Q: What does r²SCAN+rVV10 give for the band of the rock of CH3 bonded to Si (the highest in wavenumber of 3 such; 3 modes per cell) at the reacting site after the step N-H* + SiMe3(NMe2) → N-SiMe3* + HNMe2 on alpha-cristobalite SiO2 (101) surface carrying 4.9 × 10¹⁴ NH2/cm² (1.6 nm² supercell) (remark: not checked against measurements; one of several forms of this termination; the product may have lower forms)?
A: The infrared intensity (per cell, field normal to the surface) is 47 km/mol.

Task: estimate the DFT-PBEsol result for the band of the antisymmetric stretch of H bonded to Ge and Si (one mode per cell) at the reacting site after the step GeH3* → GeH* + H2(g) (at two bonded surface atoms (Si-GeH3 and Si-H)) on Si(110) surface with all other sites capped by H (1.3 nm² supercell) (remark: not checked against measurements; the product may have lower forms).
Answer: infrared intensity (per cell, field normal to the surface) 24 km/mol